Calculated properties

Zr4NiAg(101) slab (space group P4/mcc), 4.1 Å thick film by WC (remark: doubtful: it includes the strain energy of another functional's geometry) → E_surf 1.93 J m-2
Hf4AlP(100) slab (space group I422), 9.8 Å thick film by PBEsol → E_surf 2.52 J m-2
UAl4(100) slab (space group Imma), 4.3 Å thick film by SevenNet-l3i5 (machine-learned potential) (remark: not the ground state) → E_surf 1.19 J m-2
La2PdZn(110) slab (space group P21/m), 10.6 Å thick film by BLYP (remark: doubtful: it includes the strain energy of another functional's geometry) → E_surf 0.70 J m-2
MoNi3(001) slab (space group Pmmn), 8.8 Å thick film by r2SCAN → E_surf 2.92 J m-2
Hg2Zn2SeTe3 (space group P3m1), (11-20) surface, 8.7 Å film by HSEsol (remark: doubtful: it includes the strain energy of another functional's geometry) → E_surf 0.20 J m-2
HfPt3Pd4 (space group Immm), (010) surface, 9.9 Å film by r2SCAN+SOC (remark: doubtful: it includes the strain energy of another functional's geometry) → E_surf 2.04 J m-2
ordered Mg0.5Cd0.5S(11-20) slab (space group R3m), 8.1 Å thick film by SevenNet-0 (machine-learned potential) → E_surf 0.48 J m-2
TiTaWAl(110) slab (space group F-43m), 9.0 Å thick film by PET-OMat-S (machine-learned potential) → E_surf 2.16 J m-2
SrAgBi (space group F-43m), (110) surface, 5.0 Å film by TM (remark: doubtful: it includes the strain energy of another functional's geometry) → E_surf 0.69 J m-2
SrMgAu2Ge2(11-20) slab (space group P-3m1), 11.1 Å thick film by TM (remark: doubtful: it includes the strain energy of another functional's geometry) → E_surf 1.03 J m-2
SrPdTe(11-20) slab (space group P-6m2), 6.9 Å thick film by r2SCAN → E_surf 0.72 J m-2
RuPd2NiGe2(100) slab (space group P42/nmc), 7.3 Å thick film by HSE06 (remark: doubtful: it includes the strain energy of another functional's geometry) → E_surf 1.55 J m-2
Ti2Se (space group C2/m), (100) surface, 13.7 Å film by LDA (remark: doubtful: it includes the strain energy of another functional's geometry) → E_surf 1.08 J m-2
NaCuC2(110) slab (space group P4/mmm), 13.1 Å thick film by HISS (remark: doubtful: it includes the strain energy of another functional's geometry) → E_surf 0.18 J m-2
InAl2NP2(100) slab (space group Imm2), 7.5 Å thick film by r2SCAN → E_surf 1.00 J m-2
LaCrS3(001) slab (space group Pnma), 13.0 Å thick film by optB88-vdW (remark: doubtful: it includes the strain energy of another functional's geometry) → E_surf 1.07 J m-2
ZnTiO3 (space group Cmc21), (010) surface, 6.8 Å film by r2SCAN+rVV10 → E_surf 0.80 J m-2
SrAl2H2 (space group P-3m1), (11-20) surface, 13.5 Å film by LDA (remark: doubtful: it includes the strain energy of another functional's geometry) → E_surf 1.22 J m-2
Sc2Pd2Ag(100) slab (space group P4/mbm), 7.3 Å thick film by HISS (remark: doubtful: it includes the strain energy of another functional's geometry) → E_surf 1.48 J m-2
Au2CuSn3 (space group Cmcm), (110) surface, 8.3 Å film by HSE06 (remark: doubtful: it includes the strain energy of another functional's geometry) → E_surf 0.71 J m-2
Fe (space group P6/mmm), (11-20) surface, 3.8 Å film by SevenNet-l3i5 (machine-learned potential) → E_surf 1.27 J m-2 [observed: Fe (δ, Im-3m): mean surface energy = 2.22 J/m² (high temperature, near melting point)]
Ba2Pt2In (space group C2/c), (010) surface, 6.2 Å film by r2SCAN → E_surf 0.76 J m-2
Ta2Mo(100) slab (space group C2/m), 8.0 Å thick film by r2SCAN+SOC (remark: doubtful: it includes the strain energy of another functional's geometry) → E_surf 3.17 J m-2